DFT results

When the gas-phase dissociative ionization e⁻ + SnCl2(NMe3) → SnCl2 + NMe3⁺ + 2 e⁻ is calculated with PBE0-D3(BJ)//ωB97X-D3(BJ) (remark: not checked against measurements), the thermochemical threshold energy at 0 K is 8.70 eV.
We ran PBE0-D3(BJ)//ωB97X-D3(BJ) on the gas-phase dissociative electron attachment e⁻ + SiH(OEt)3 → Si(OEt)3 + H⁻ (remark: not checked against measurements) and found that its thermochemical threshold energy at 0 K is 3.33 eV.
We ran ωB97M-V//ωB97X-D3(BJ) on the gas-phase dissociative ionization e⁻ + ZnCl(iPr-amd) → Zn(iPr-amd)⁺ + Cl + 2 e⁻ (iPr-amd: N,N'-diisopropylacetamidinato) (remark: not checked against measurements) and found that its thermochemical threshold energy at 0 K is 11.09 eV.
When the gas-phase dissociative ionization e⁻ + CF3I → CF2I + F⁺ + 2 e⁻ is calculated with B2GP-PLYP-D3(BJ)//ωB97X-D3(BJ) (remark: this method's mean absolute error is over its lab check's limit), the thermochemical threshold energy at 0 K is 22.38 eV.
When the gas-phase dissociative electron attachment e⁻ + InCl3(PMe3) → InCl2(PMe3)⁻ + Cl is calculated with ωB97M-V//ωB97X-D3(BJ) (remark: not checked against measurements), the thermochemical threshold energy at 0 K is 1.51 eV.
When the gas-phase dissociative ionization e⁻ + MgEtCl → MgCl + C2H5⁺ + 2 e⁻ is calculated with CCSD(T)//ωB97X-D3(BJ) (remark: not checked against measurements), the thermochemical threshold energy at 0 K is 10.54 eV.
When the gas-phase dissociative electron attachment e⁻ + hmds → (CH3)2SiNSi(CH3)3 + CH3⁻ (parent molecule: bis(trimethylsilyl)aminyl radical) is calculated with ωB97M-V//ωB97X-D3(BJ) (remark: not checked against measurements), the thermochemical threshold energy at 0 K is 1.56 eV.
We ran ωB97M-V//ωB97X-D3(BJ) on the gas-phase dissociative ionization e⁻ + SiF4(PMe3) → SiF4⁺ + PMe3 + 2 e⁻ (remark: not checked against measurements) and found that its thermochemical threshold energy at 0 K is 15.31 eV.
When the SnI + I⁻ channel of DEA to gaseous SnI2 is calculated with CCSD(T)//ωB97X-D3(BJ) (remark: not checked against measurements), the thermochemical threshold energy at 0 K is -0.38 eV.
When the gas-phase dissociative ionization e⁻ + n-C6H14 → nPr⁺ (rearranged) + nPr + 2 e⁻ (parent molecule: hexane) is calculated with B2GP-PLYP-D3(BJ)//ωB97X-D3(BJ) (remark: this method's mean absolute error is over its lab check's limit), the thermochemical threshold energy at 0 K is 10.81 eV.
When dissociative electron attachment to gas-phase IrF2 yielding IrF⁻ + F is calculated with ωB97M-V//ωB97X-D3(BJ) (remark: not checked against measurements), the thermochemical threshold energy at 0 K is 3.31 eV.
We ran r2SCAN-D4//ωB97X-D3(BJ) on the gas-phase ion-pair formation e⁻ + AlMe2(SH) → AlMe2⁺ + SH⁻ + e⁻ (remark: not checked against measurements) and found that its thermochemical threshold energy at 0 K is 8.13 eV.
We ran B2GP-PLYP-D3(BJ)//ωB97X-D3(BJ) on the gas-phase ion-pair formation e⁻ + Al(Me-amd) → Al⁺ + Me-amd⁻ + e⁻ (Me-amd: N,N'-dimethylacetamidinato) (remark: not checked against measurements) and found that its thermochemical threshold energy at 0 K is 8.56 eV.
We ran r2SCAN-D4//ωB97X-D3(BJ) on the gas-phase dissociative electron attachment e⁻ + IrCp(C2H4)2 → Ir(C2H4)2 + Cp⁻ (remark: not checked against measurements) and found that its thermochemical threshold energy at 0 K is 1.89 eV.
We ran ωB97M-V//ωB97X-D3(BJ) on the gas-phase dissociative ionization e⁻ + BCl2(OPh) → BCl(OPh)⁺ + Cl + 2 e⁻ (remark: not checked against measurements) and found that its thermochemical threshold energy at 0 K is 11.64 eV.
When the gas-phase dissociative electron attachment e⁻ + GeMe(NH2) → GeMe⁻ + NH2 is calculated with PBE0-D3(BJ)//ωB97X-D3(BJ) (remark: not checked against measurements), the thermochemical threshold energy at 0 K is 2.84 eV.
We ran CCSD(T)//ωB97X-D3(BJ) on the gas-phase EI fragmentation pathway CH2F2 + e⁻ → CH2F + F⁺ + 2e⁻ and found that its thermochemical threshold energy at 0 K is 22.40 eV.
When the gas-phase ion-pair formation e⁻ + SiCl(NH3) → SiCl⁻ + NH3⁺ + e⁻ is calculated with PBE0-D3(BJ)//ωB97X-D3(BJ) (remark: not checked against measurements), the thermochemical threshold energy at 0 K is 9.67 eV.
When the gas-phase electron-impact dissociative ionization e + SbCl2(SH) → SbCl(SH)⁺ + Cl + 2e is calculated with r2SCAN-D4//ωB97X-D3(BJ) (remark: not checked against measurements), the thermochemical threshold energy at 0 K is 11.13 eV.
When the gas-phase ion-pair formation e⁻ + SiCl3I → SiCl2I⁺ + Cl⁻ + e⁻ is calculated with B2GP-PLYP-D3(BJ)//ωB97X-D3(BJ) (remark: not checked against measurements), the thermochemical threshold energy at 0 K is 8.51 eV.
We ran B2GP-PLYP-D3(BJ)//ωB97X-D3(BJ) on the reaction PO2Br(g) + e⁻ → PO2⁺(g) + Br⁻(g) + e⁻ (remark: not checked against measurements) and found that its thermochemical threshold energy at 0 K is 10.24 eV.
When the SiFClI + F⁻ channel of DEA to gaseous SiF2ClI is calculated with PBE0-D3(BJ)//ωB97X-D3(BJ) (remark: not checked against measurements), the thermochemical threshold energy at 0 K is 3.10 eV.
When the gas-phase dissociative ionization e⁻ + HfF4(thf) → HfF3(thf) + F⁺ + 2 e⁻ (thf: tetrahydrofuran) is calculated with B2GP-PLYP-D3(BJ)//ωB97X-D3(BJ) (remark: not checked against measurements), the thermochemical threshold energy at 0 K is 24.39 eV.
We ran ωB97M-V//ωB97X-D3(BJ) on the gas-phase dissociative ionization e⁻ + PhCOOH → Ph + HOCO⁺ + 2 e⁻ (parent molecule: benzoic acid) and found that its thermochemical threshold energy at 0 K is 12.63 eV.
When the gas-phase dissociative ionization e⁻ + AlMe3(NH3) → AlMe3⁺ + NH3 + 2 e⁻ is calculated with ωB97M-V//ωB97X-D3(BJ) (remark: not checked against measurements), the thermochemical threshold energy at 0 K is 9.86 eV.
We ran CCSD(T)//ωB97X-D3(BJ) on the gas-phase dissociative ionization e⁻ + Al(tBu) → Al + tBu⁺ + 2 e⁻ (remark: not checked against measurements) and found that its thermochemical threshold energy at 0 K is 9.31 eV.
We ran PBE0-D3(BJ)//ωB97X-D3(BJ) on the gas-phase EI fragmentation pathway SiF3I + e⁻ → SiF2I + F⁺ + 2e⁻ (remark: not checked against measurements) and found that its thermochemical threshold energy at 0 K is 23.89 eV.
We ran r2SCAN-D4//ωB97X-D3(BJ) on the gas-phase ion-pair formation e⁻ + La(OMe)2 → La(OMe)⁺ + OCH3⁻ + e⁻ (remark: not checked against measurements) and found that its thermochemical threshold energy at 0 K is 8.35 eV.
When the Al(SH) + Cl⁻ channel of DEA to gaseous AlCl(SH) is calculated with CCSD(T)//ωB97X-D3(BJ) (remark: not checked against measurements), the thermochemical threshold energy at 0 K is -0.27 eV.
We ran ωB97M-V//ωB97X-D3(BJ) on dissociative electron attachment to gas-phase RuO2H yielding RuO2⁻ + H (remark: not checked against measurements) and found that its thermochemical threshold energy at 0 K is 0.17 eV.
We ran B2GP-PLYP-D3(BJ)//ωB97X-D3(BJ) on the gas-phase ion-pair formation e⁻ + EtNH2 → NHEt⁺ (rearranged) + H⁻ + e⁻ (parent molecule: ethylamine) (remark: not checked against measurements) and found that its thermochemical threshold energy at 0 K is 8.92 eV.
We ran ωB97M-V//ωB97X-D3(BJ) on the gas-phase dissociative ionization e⁻ + RhCp(cod) → Rh(cod)⁺ + Cp + 2 e⁻ (cod: 1,5-cyclooctadiene) (remark: not checked against measurements) and found that its thermochemical threshold energy at 0 K is 9.88 eV.